Relaxed structures from a DFT study of Ni on Si's site at the Si core of the Frank partial of vacancy type in SiC (P63mc)

They can include metastable forms and reference structures, such as a clean host or a free molecule. Learned potentials proposed many of the starting structures, and made any amorphous part.

The defect in the perfect supercell (C384NiSi383, charge +2), relaxed in r2SCAN:
768
Lattice="15.992 -20.1532 0 15.992 20.1532 0 0 0 12.3107" pbc="T T T"
Ni 15.99 -20.151 0
C 15.993 -18.243 0
Si 17.806 -17.637 0
C 17.766 -15.743 0
Si 15.993 -15.112 0
C 10.661 -13.228 0
C 15.992 -13.231 0
C 21.324 -13.226 0
Si 14.214 -12.594 0
Si 19.549 -12.594 0
C 8.885 -10.702 0
C 14.215 -10.704 0
C 19.546 -10.703 0
Si 10.661 -10.078 0
Si 15.992 -10.077 0
Si 21.324 -10.077 0
C 10.662 -8.19 0
C 15.992 -8.191 0
C 21.323 -8.19 0
Si 7.109 -7.56 0
Si 12.439 -7.558 0
Si 17.769 -7.558 0
Si 23.099 -7.559 0
C 7.108 -5.664 0
C 12.438 -5.664 0
C 17.769 -5.664 0
C 23.1 -5.664 0
Si 5.334 -5.044 0
Si 10.663 -5.04 0
Si 15.992 -5.04 0
Si 21.321 -5.04 0
Si 26.65 -5.045 0
C 5.332 -3.152 0
C 10.661 -3.151 0
C 15.992 -3.152 0
C 21.323 -3.152 0
C 26.654 -3.152 0
Si 3.564 -2.525 0
Si 8.888 -2.521 0
Si 14.216 -2.52 0
Si 19.545 -2.52 0
Si 24.873 -2.522 0
C 3.565 -0.626 0
C 8.885 -0.625 0
C 14.215 -0.626 0
C 19.547 -0.626 0
C 24.88 -0.626 0
C 30.185 -0.63 0.001
Si 5.351 0.002 0
Si 10.665 -0.001 0
Si 15.992 -0.002 0
Si 21.321 -0.001 0
Si 26.648 0.004 0
C 5.333 1.889 0
C 10.662 1.887 0
C 15.992 1.887 0
C 21.323 1.887 0
C 26.653 1.888 0
Si 7.117 2.522 0
Si 12.441 2.518 0
Si 17.768 2.518 0
Si 23.096 2.52 0
Si 28.418 2.526 0
C 7.109 4.414 0
C 12.439 4.413 0
C 17.769 4.413 0
C 23.099 4.413 0
C 28.428 4.413 0
Si 5.337 5.043 0
Si 10.664 5.037 0
Si 15.992 5.036 0
Si 21.32 5.037 0
Si 26.646 5.041 0
C 10.662 6.926 0
C 15.992 6.925 0
C 21.323 6.926 0
Si 8.886 7.557 0
Si 14.216 7.554 0
Si 19.545 7.555 0
Si 24.874 7.558 0
C 8.885 9.452 0
C 14.215 9.451 0
C 19.546 9.451 0
Si 10.662 10.073 0
Si 15.992 10.07 0
Si 21.323 10.073 0
C 10.661 11.964 0
C 15.992 11.963 0
C 21.323 11.965 0
Si 12.437 12.589 0
Si 17.771 12.585 0
C 12.439 14.489 0
C 17.77 14.486 0
Si 15.992 15.085 0
C 15.992 16.989 0
Si 14.217 17.604 0
C 15.105 -15.743 1.536
Si 13.318 -15.113 1.539
Si 18.664 -15.113 1.545
C 13.328 -13.23 1.539
C 18.657 -13.23 1.537
Si 11.547 -12.595 1.539
Si 16.882 -12.594 1.539
C 11.551 -10.703 1.539
C 16.881 -10.704 1.539
C 22.212 -10.701 1.539
Si 7.996 -10.078 1.539
Si 13.326 -10.077 1.539
Si 18.658 -10.077 1.539
C 7.996 -8.189 1.539
C 13.327 -8.19 1.539
C 18.657 -8.19 1.539
C 23.988 -8.189 1.539
Si 9.774 -7.559 1.539
Si 15.104 -7.558 1.539
Si 20.434 -7.558 1.539
Si 25.764 -7.56 1.539
C 9.773 -5.664 1.539
C 15.104 -5.664 1.539
C 20.434 -5.664 1.539
C 25.765 -5.664 1.539
Si 7.998 -5.042 1.539
Si 13.327 -5.04 1.539
Si 18.657 -5.04 1.539
Si 23.986 -5.042 1.539
C 7.996 -3.151 1.539
C 13.327 -3.152 1.539
C 18.658 -3.152 1.539
C 23.989 -3.151 1.538
C 2.667 -3.149 1.537
C 29.32 -3.149 1.541
Si 6.224 -2.522 1.54
Si 11.551 -2.52 1.539
Si 16.88 -2.52 1.539
Si 22.209 -2.521 1.539
Si 27.537 -2.526 1.537
C 6.222 -0.625 1.54
C 11.55 -0.626 1.539
C 16.881 -0.626 1.539
C 22.213 -0.626 1.538
C 27.547 -0.628 1.534
Si 2.696 0.02 1.523
Si 8.004 0 1.539
Si 13.329 -0.002 1.539
Si 18.657 -0.002 1.539
Si 23.985 0 1.538
C 2.672 1.893 1.542
C 7.997 1.888 1.539
C 13.327 1.887 1.539
C 18.657 1.887 1.539
C 23.988 1.887 1.539
C 29.312 1.893 1.542
Si 4.46 2.528 1.541
Si 9.778 2.52 1.539
Si 15.104 2.518 1.539
Si 20.432 2.519 1.539
Si 25.758 2.522 1.54
C 4.444 4.415 1.539
C 9.774 4.413 1.539
C 15.104 4.413 1.539
C 20.434 4.413 1.539
C 25.764 4.414 1.539
Si 8 5.04 1.539
Si 13.328 5.036 1.539
Si 18.656 5.036 1.539
Si 23.983 5.039 1.539
C 7.997 6.926 1.539
C 13.327 6.926 1.539
C 18.657 6.925 1.539
C 23.988 6.926 1.539
Si 6.222 7.559 1.539
Si 11.551 7.556 1.539
Si 16.88 7.554 1.539
Si 22.209 7.557 1.539
C 11.55 9.451 1.539
C 16.881 9.451 1.539
C 22.211 9.452 1.539
Si 7.997 10.075 1.539
Si 13.326 10.071 1.539
Si 18.658 10.071 1.539
C 13.326 11.963 1.539
C 18.658 11.963 1.539
Si 15.103 12.585 1.54
Si 20.436 12.59 1.539
C 15.103 14.486 1.54
C 20.434 14.491 1.539
Si 13.325 15.102 1.539
Si 18.659 15.101 1.539
Si 16.881 17.604 1.536
Si 15.084 -17.637 1.569
C 0.901 -0.63 1.556
Si 29.315 0.02 1.57
C 15.992 -18.261 3.084
Si 17.775 -17.627 3.084
C 17.77 -15.741 3.079
Si 15.996 -15.113 3.083
C 10.661 -13.227 3.078
C 15.991 -13.23 3.076
C 21.324 -13.227 3.078
Si 14.214 -12.594 3.079
Si 19.549 -12.594 3.079
C 8.884 -10.701 3.078
C 14.215 -10.703 3.078
C 19.546 -10.703 3.077
Si 10.661 -10.077 3.078
Si 15.992 -10.076 3.078
Si 21.324 -10.077 3.078
C 10.662 -8.19 3.077
C 15.992 -8.19 3.078
C 21.323 -8.19 3.078
Si 7.109 -7.56 3.078
Si 12.439 -7.558 3.078
Si 17.769 -7.558 3.078
Si 23.099 -7.559 3.078
C 7.107 -5.663 3.077
C 12.438 -5.664 3.078
C 17.769 -5.664 3.078
C 23.1 -5.664 3.078
Si 5.333 -5.043 3.079
Si 10.662 -5.04 3.078
Si 15.992 -5.04 3.078
Si 21.321 -5.04 3.078
Si 26.651 -5.043 3.078
C 5.329 -3.151 3.077
C 10.661 -3.151 3.078
C 15.992 -3.152 3.078
C 21.323 -3.151 3.078
C 26.655 -3.151 3.077
Si 3.556 -2.526 3.081
Si 8.887 -2.521 3.078
Si 14.216 -2.52 3.078
Si 19.545 -2.52 3.078
Si 24.874 -2.522 3.077
C 3.546 -0.628 3.076
C 8.884 -0.626 3.078
C 14.215 -0.626 3.078
C 19.547 -0.626 3.077
C 24.881 -0.626 3.075
C 30.202 -0.626 3.086
Si 5.34 0.003 3.074
Si 10.665 -0.001 3.078
Si 15.993 -0.002 3.078
Si 21.321 -0.001 3.077
Si 26.65 0.004 3.085
Si 31.956 0.02 3.093
C 5.332 1.888 3.078
C 10.662 1.887 3.078
C 15.992 1.887 3.078
C 21.323 1.887 3.078
C 26.652 1.888 3.078
Si 7.116 2.522 3.078
Si 12.441 2.518 3.078
Si 17.768 2.518 3.078
Si 23.096 2.52 3.078
Si 28.417 2.529 3.087
C 7.109 4.414 3.078
C 12.439 4.413 3.078
C 17.769 4.413 3.078
C 23.099 4.413 3.078
C 28.429 4.416 3.079
Si 5.336 5.042 3.08
Si 10.664 5.037 3.078
Si 15.992 5.036 3.078
Si 21.32 5.037 3.078
Si 26.647 5.042 3.078
C 10.662 6.926 3.078
C 15.992 6.926 3.078
C 21.323 6.926 3.078
Si 8.886 7.558 3.078
Si 14.216 7.555 3.078
Si 19.545 7.555 3.078
Si 24.874 7.559 3.078
C 8.885 9.452 3.078
C 14.215 9.451 3.078
C 19.546 9.451 3.078
Si 10.662 10.074 3.078
Si 15.992 10.07 3.078
Si 21.323 10.073 3.078
C 10.662 11.965 3.078
C 15.992 11.963 3.078
C 21.323 11.964 3.078
Si 12.437 12.59 3.078
Si 17.77 12.588 3.078
C 12.439 14.491 3.078
C 17.769 14.489 3.077
Si 15.993 15.101 3.078
C 15.99 17.005 3.078
Si 14.211 17.628 3.083
Si 15.097 -17.624 4.626
C 15.103 -15.738 4.617
Si 13.323 -15.108 4.618
Si 18.663 -15.111 4.619
C 13.326 -13.226 4.617
C 18.658 -13.228 4.616
Si 11.547 -12.593 4.617
Si 16.882 -12.594 4.617
C 11.55 -10.701 4.617
C 16.88 -10.703 4.616
C 22.212 -10.701 4.617
Si 7.996 -10.078 4.617
Si 13.326 -10.076 4.617
Si 18.658 -10.077 4.616
C 7.996 -8.189 4.616
C 13.327 -8.19 4.616
C 18.658 -8.19 4.616
C 23.988 -8.189 4.617
Si 9.773 -7.558 4.616
Si 15.104 -7.558 4.617
Si 20.434 -7.558 4.617
Si 25.764 -7.56 4.617
C 9.772 -5.663 4.616
C 15.104 -5.664 4.617
C 20.435 -5.664 4.617
C 25.766 -5.663 4.616
Si 7.997 -5.041 4.617
Si 13.327 -5.04 4.617
Si 18.657 -5.04 4.617
Si 23.986 -5.041 4.616
C 2.665 -3.152 4.616
C 7.995 -3.151 4.616
C 13.326 -3.152 4.617
C 18.658 -3.152 4.617
C 23.989 -3.151 4.616
C 29.319 -3.151 4.617
Si 6.221 -2.523 4.617
Si 11.551 -2.52 4.617
Si 16.88 -2.52 4.617
Si 22.209 -2.521 4.616
Si 27.538 -2.522 4.617
C 0.89 -0.628 4.613
C 6.213 -0.626 4.616
C 11.549 -0.626 4.617
C 16.881 -0.626 4.617
C 22.213 -0.626 4.615
C 27.54 -0.625 4.618
Si 2.667 0.004 4.618
Si 7.999 0 4.615
Si 13.328 -0.002 4.617
Si 18.657 -0.002 4.616
Si 23.985 0 4.617
Si 29.307 0.003 4.627
C 2.666 1.888 4.617
C 7.996 1.887 4.617
C 13.327 1.887 4.617
C 18.657 1.887 4.617
C 23.988 1.887 4.616
C 29.317 1.889 4.617
Si 4.448 2.523 4.618
Si 9.777 2.519 4.617
Si 15.104 2.518 4.617
Si 20.432 2.519 4.616
Si 25.758 2.522 4.618
C 4.443 4.414 4.617
C 9.773 4.413 4.617
C 15.104 4.413 4.617
C 20.434 4.413 4.617
C 25.764 4.414 4.617
Si 8 5.039 4.617
Si 13.328 5.036 4.617
Si 18.656 5.036 4.617
Si 23.984 5.039 4.617
C 7.997 6.926 4.617
C 13.327 6.926 4.617
C 18.657 6.925 4.617
C 23.988 6.926 4.617
Si 6.222 7.559 4.617
Si 11.551 7.556 4.617
Si 16.881 7.555 4.617
Si 22.209 7.557 4.617
C 11.55 9.452 4.617
C 16.881 9.451 4.617
C 22.211 9.452 4.616
Si 7.997 10.075 4.617
Si 13.327 10.072 4.616
Si 18.658 10.072 4.617
C 13.327 11.965 4.616
C 18.658 11.964 4.617
Si 15.104 12.59 4.617
Si 20.436 12.592 4.617
C 15.104 14.492 4.617
C 20.434 14.489 4.616
Si 13.325 15.109 4.617
Si 18.66 15.107 4.617
Si 16.885 17.626 4.618
C 15.992 -18.265 6.155
Si 17.771 -17.629 6.155
C 17.769 -15.74 6.155
Si 15.994 -15.108 6.155
C 10.661 -13.226 6.155
C 15.992 -13.227 6.155
C 21.323 -13.227 6.155
Si 14.214 -12.592 6.155
Si 19.549 -12.593 6.155
C 8.884 -10.701 6.155
C 14.215 -10.701 6.155
C 19.546 -10.702 6.155
Si 10.661 -10.076 6.155
Si 15.992 -10.076 6.155
Si 21.324 -10.076 6.155
C 10.661 -8.189 6.155
C 15.992 -8.19 6.155
C 21.323 -8.189 6.155
Si 7.109 -7.56 6.155
Si 12.438 -7.558 6.155
Si 17.769 -7.558 6.155
Si 23.099 -7.559 6.155
C 7.107 -5.663 6.155
C 12.438 -5.664 6.155
C 17.769 -5.664 6.155
C 23.1 -5.663 6.155
Si 5.333 -5.043 6.155
Si 10.662 -5.04 6.155
Si 15.992 -5.04 6.155
Si 21.322 -5.04 6.155
Si 26.651 -5.043 6.155
C 5.329 -3.151 6.155
C 10.66 -3.151 6.155
C 15.992 -3.152 6.155
C 21.324 -3.151 6.155
C 26.654 -3.151 6.155
Si 3.557 -2.524 6.155
Si 8.886 -2.521 6.155
Si 14.216 -2.52 6.155
Si 19.545 -2.52 6.155
Si 24.873 -2.521 6.155
C 3.55 -0.626 6.155
C 8.88 -0.626 6.155
C 14.215 -0.626 6.155
C 19.548 -0.626 6.155
C 24.876 -0.625 6.155
C 30.205 -0.625 6.155
Si 5.332 0.001 6.155
Si 10.663 -0.001 6.155
Si 15.993 -0.002 6.155
Si 21.322 -0.001 6.155
Si 26.645 0.001 6.155
Si 31.971 0.007 6.155
C 5.33 1.887 6.155
C 10.661 1.887 6.155
C 15.992 1.887 6.155
C 21.323 1.887 6.155
C 26.652 1.888 6.155
Si 7.112 2.521 6.155
Si 12.44 2.518 6.155
Si 17.768 2.518 6.155
Si 23.096 2.52 6.155
Si 28.422 2.526 6.155
C 7.108 4.413 6.155
C 12.438 4.413 6.155
C 17.769 4.413 6.155
C 23.099 4.413 6.155
C 28.429 4.415 6.155
Si 5.336 5.04 6.155
Si 10.664 5.037 6.155
Si 15.992 5.036 6.155
Si 21.32 5.037 6.155
Si 26.649 5.042 6.155
C 10.662 6.926 6.155
C 15.992 6.926 6.155
C 21.323 6.926 6.155
Si 8.886 7.558 6.155
Si 14.216 7.555 6.155
Si 19.545 7.555 6.155
Si 24.874 7.559 6.155
C 8.885 9.452 6.155
C 14.215 9.452 6.155
C 19.546 9.451 6.155
Si 10.662 10.074 6.155
Si 15.992 10.072 6.155
Si 21.323 10.074 6.155
C 10.662 11.964 6.155
C 15.992 11.965 6.155
C 21.323 11.964 6.155
Si 12.437 12.592 6.155
Si 17.77 12.59 6.155
C 12.439 14.49 6.155
C 17.769 14.49 6.155
Si 15.994 15.108 6.155
C 15.992 17.004 6.155
Si 14.214 17.63 6.155
Si 15.097 -17.624 7.684
C 15.103 -15.738 7.693
Si 13.323 -15.108 7.692
Si 18.663 -15.111 7.691
C 13.326 -13.226 7.694
C 18.658 -13.228 7.694
Si 11.547 -12.593 7.694
Si 16.882 -12.594 7.693
C 11.55 -10.701 7.694
C 16.88 -10.703 7.695
C 22.212 -10.701 7.694
Si 7.996 -10.078 7.694
Si 13.326 -10.076 7.694
Si 18.658 -10.077 7.694
C 7.996 -8.189 7.694
C 13.327 -8.19 7.694
C 18.658 -8.19 7.694
C 23.988 -8.189 7.694
Si 9.773 -7.558 7.694
Si 15.104 -7.558 7.694
Si 20.434 -7.558 7.694
Si 25.764 -7.56 7.694
C 9.772 -5.663 7.694
C 15.104 -5.664 7.694
C 20.435 -5.664 7.694
C 25.766 -5.663 7.694
Si 7.997 -5.041 7.694
Si 13.327 -5.04 7.694
Si 18.657 -5.04 7.694
Si 23.986 -5.041 7.694
C 2.665 -3.152 7.694
C 7.995 -3.151 7.695
C 13.326 -3.152 7.694
C 18.658 -3.152 7.694
C 23.989 -3.151 7.695
C 29.319 -3.151 7.694
Si 6.221 -2.523 7.693
Si 11.551 -2.52 7.694
Si 16.88 -2.52 7.694
Si 22.209 -2.521 7.695
Si 27.538 -2.522 7.693
C 0.89 -0.628 7.698
C 6.213 -0.626 7.695
C 11.549 -0.626 7.694
C 16.881 -0.626 7.694
C 22.213 -0.626 7.695
C 27.54 -0.625 7.693
Si 2.667 0.004 7.693
Si 7.999 0 7.695
Si 13.328 -0.002 7.694
Si 18.657 -0.002 7.694
Si 23.985 0 7.694
Si 29.307 0.003 7.684
C 2.666 1.888 7.694
C 7.996 1.887 7.694
C 13.327 1.887 7.694
C 18.657 1.887 7.694
C 23.988 1.887 7.694
C 29.317 1.889 7.693
Si 4.448 2.523 7.693
Si 9.777 2.519 7.694
Si 15.104 2.518 7.694
Si 20.432 2.519 7.694
Si 25.758 2.522 7.692
C 4.443 4.414 7.694
C 9.773 4.413 7.694
C 15.104 4.413 7.694
C 20.434 4.413 7.694
C 25.764 4.414 7.694
Si 8 5.039 7.694
Si 13.328 5.036 7.694
Si 18.656 5.036 7.694
Si 23.984 5.039 7.694
C 7.997 6.926 7.694
C 13.327 6.926 7.694
C 18.657 6.925 7.694
C 23.988 6.926 7.694
Si 6.222 7.559 7.694
Si 11.551 7.556 7.694
Si 16.88 7.555 7.694
Si 22.209 7.557 7.694
C 11.55 9.452 7.694
C 16.881 9.451 7.694
C 22.211 9.452 7.694
Si 7.997 10.075 7.694
Si 13.327 10.072 7.694
Si 18.658 10.072 7.694
C 13.327 11.965 7.694
C 18.658 11.964 7.694
Si 15.104 12.59 7.694
Si 20.436 12.592 7.694
C 15.104 14.492 7.694
C 20.434 14.489 7.694
Si 13.325 15.109 7.693
Si 18.66 15.107 7.693
Si 16.885 17.626 7.693
C 15.992 -18.261 9.226
Si 17.775 -17.627 9.226
C 17.77 -15.741 9.231
Si 15.996 -15.113 9.227
C 10.661 -13.227 9.233
C 15.991 -13.23 9.235
C 21.324 -13.227 9.233
Si 14.214 -12.594 9.232
Si 19.549 -12.595 9.232
C 8.884 -10.701 9.233
C 14.215 -10.703 9.233
C 19.546 -10.703 9.234
Si 10.661 -10.077 9.233
Si 15.992 -10.076 9.233
Si 21.324 -10.077 9.233
C 10.662 -8.19 9.233
C 15.992 -8.19 9.233
C 21.323 -8.19 9.233
Si 7.109 -7.56 9.233
Si 12.439 -7.558 9.233
Si 17.769 -7.558 9.233
Si 23.099 -7.559 9.233
C 7.107 -5.663 9.233
C 12.438 -5.664 9.233
C 17.769 -5.664 9.233
C 23.1 -5.664 9.233
Si 5.333 -5.043 9.232
Si 10.662 -5.04 9.233
Si 15.992 -5.04 9.233
Si 21.321 -5.04 9.233
Si 26.651 -5.043 9.233
C 5.329 -3.151 9.234
C 10.661 -3.151 9.233
C 15.992 -3.152 9.233
C 21.323 -3.152 9.233
C 26.655 -3.151 9.234
Si 3.556 -2.526 9.23
Si 8.887 -2.521 9.232
Si 14.216 -2.52 9.233
Si 19.545 -2.52 9.233
Si 24.874 -2.522 9.234
C 3.546 -0.628 9.235
C 8.884 -0.625 9.232
C 14.215 -0.626 9.233
C 19.547 -0.626 9.233
C 24.881 -0.626 9.236
C 30.203 -0.626 9.225
Si 5.34 0.003 9.237
Si 10.665 -0.001 9.233
Si 15.993 -0.002 9.233
Si 21.321 -0.001 9.233
Si 26.65 0.004 9.226
Si 31.957 0.02 9.217
C 5.332 1.888 9.232
C 10.662 1.887 9.233
C 15.992 1.887 9.233
C 21.323 1.887 9.233
C 26.652 1.888 9.232
Si 7.116 2.522 9.232
Si 12.441 2.518 9.233
Si 17.768 2.518 9.233
Si 23.096 2.52 9.233
Si 28.417 2.529 9.223
C 7.109 4.414 9.233
C 12.439 4.413 9.233
C 17.769 4.413 9.233
C 23.099 4.413 9.233
C 28.429 4.416 9.232
Si 5.336 5.042 9.231
Si 10.664 5.037 9.233
Si 15.992 5.036 9.233
Si 21.32 5.037 9.233
Si 26.647 5.042 9.232
C 10.662 6.926 9.233
C 15.992 6.926 9.233
C 21.323 6.926 9.233
Si 8.886 7.558 9.233
Si 14.216 7.555 9.233
Si 19.545 7.555 9.233
Si 24.874 7.559 9.233
C 8.885 9.452 9.233
C 14.215 9.451 9.233
C 19.546 9.451 9.233
Si 10.662 10.074 9.233
Si 15.992 10.07 9.232
Si 21.323 10.073 9.233
C 10.662 11.964 9.233
C 15.992 11.963 9.232
C 21.323 11.964 9.233
Si 12.437 12.59 9.233
Si 17.77 12.588 9.232
C 12.439 14.491 9.233
C 17.769 14.489 9.233
Si 15.993 15.101 9.233
C 15.99 17.005 9.233
Si 14.211 17.628 9.228
Si 15.084 -17.637 10.741
Si 29.315 0.02 10.741
C 15.105 -15.743 10.775
Si 13.318 -15.113 10.772
Si 18.664 -15.113 10.766
C 13.328 -13.23 10.772
C 18.657 -13.23 10.773
Si 11.547 -12.595 10.771
Si 16.882 -12.594 10.771
C 11.551 -10.703 10.772
C 16.881 -10.704 10.772
C 22.212 -10.701 10.772
Si 7.996 -10.078 10.772
Si 13.326 -10.077 10.772
Si 18.658 -10.077 10.772
C 7.996 -8.189 10.772
C 13.327 -8.19 10.772
C 18.657 -8.19 10.772
C 23.988 -8.189 10.772
Si 9.774 -7.559 10.772
Si 15.104 -7.558 10.772
Si 20.434 -7.558 10.772
Si 25.764 -7.561 10.772
C 9.773 -5.664 10.772
C 15.104 -5.664 10.772
C 20.434 -5.664 10.772
C 25.765 -5.664 10.772
Si 7.998 -5.042 10.772
Si 13.327 -5.04 10.772
Si 18.657 -5.04 10.772
Si 23.986 -5.042 10.772
C 7.996 -3.151 10.772
C 13.327 -3.152 10.772
C 18.658 -3.152 10.772
C 23.989 -3.151 10.772
C 2.667 -3.149 10.774
C 29.32 -3.149 10.77
Si 6.224 -2.522 10.771
Si 11.551 -2.52 10.772
Si 16.88 -2.52 10.772
Si 22.209 -2.521 10.772
Si 27.537 -2.526 10.774
C 0.902 -0.63 10.754
C 6.222 -0.625 10.771
C 11.55 -0.626 10.771
C 16.881 -0.626 10.772
C 22.213 -0.626 10.772
C 27.547 -0.628 10.777
Si 2.696 0.02 10.787
Si 8.004 0 10.771
Si 13.329 -0.002 10.772
Si 18.657 -0.002 10.772
Si 23.985 0 10.772
C 2.673 1.893 10.768
C 7.997 1.888 10.771
C 13.327 1.887 10.772
C 18.657 1.887 10.772
C 23.988 1.887 10.772
C 29.312 1.893 10.768
Si 4.46 2.528 10.769
Si 9.778 2.52 10.772
Si 15.104 2.518 10.772
Si 20.432 2.519 10.772
Si 25.758 2.522 10.771
C 4.444 4.415 10.772
C 9.774 4.413 10.772
C 15.104 4.413 10.772
C 20.434 4.413 10.772
C 25.764 4.414 10.771
Si 8 5.04 10.771
Si 13.328 5.036 10.772
Si 18.656 5.036 10.772
Si 23.983 5.039 10.772
C 7.997 6.926 10.772
C 13.327 6.926 10.772
C 18.657 6.925 10.772
C 23.988 6.926 10.772
Si 6.222 7.559 10.771
Si 11.551 7.556 10.772
Si 16.88 7.554 10.772
Si 22.209 7.557 10.772
C 11.55 9.451 10.772
C 16.881 9.451 10.772
C 22.211 9.452 10.772
Si 7.997 10.075 10.772
Si 13.326 10.071 10.772
Si 18.658 10.071 10.771
C 13.326 11.963 10.772
C 18.658 11.963 10.771
Si 15.103 12.585 10.771
Si 20.436 12.591 10.771
C 15.103 14.486 10.77
C 20.434 14.491 10.772
Si 13.325 15.102 10.772
Si 18.659 15.101 10.771
Si 16.881 17.604 10.775
